Simulation summary

| crystal | space group | method | valence-band spin splitting [meV] | k-linear spin-splitting coefficient of the valence band [eV Å] | conduction band spin-splitting energy [meV] | CB spin-splitting coefficient α [eV Å] |
|---|---|---|---|---|---|---|
| C$_2$H$_5$N$_3$NaO$_4$PS | #2 | r²SCAN + spin-orbit coupling | 0.00 | 0.00 | 0.00 | 0.00 |
| TaRhBa$_2$O$_6$ | #225 | r²SCAN + spin-orbit coupling | 0.00 | 0.00 | 0.00 | 0.00 |
| C11H9ClN2O4 | P-1 | r²SCAN + spin-orbit coupling | 0.00 | 0.00 | 0.00 | 0.00 |
| SiSe2 | P21/c | r²SCAN + spin-orbit coupling | 0.00 | 0.00 | 0.00 | 0.00 |
| ZrHg$_2$S$_2$ | #164 | r²SCAN + spin-orbit coupling | 0.00 | 0.00 | 0.00 | 0.00 |
| Li4Y3BiS8 | R-3m | r²SCAN + spin-orbit coupling | 0.00 | 0.00 | 0.00 | 0.00 |
| Cd$_2$BaRb$_2$Se$_4$ | #12 | r²SCAN + spin-orbit coupling | 0.00 | 0.00 | 0.00 | 0.00 |
| HfInCuS$_3$ | #63 | r²SCAN + spin-orbit coupling | 0.00 | 0.00 | 0.00 | 0.00 |